r2SCAN predicts that γ2-AuZn3 has a density of 10.79 g/cm³, an energy above competing phases of -23 meV/atom, a cohesive energy of 2.14 eV/atom and a states at Fermi level of 0.25 per eV per atom.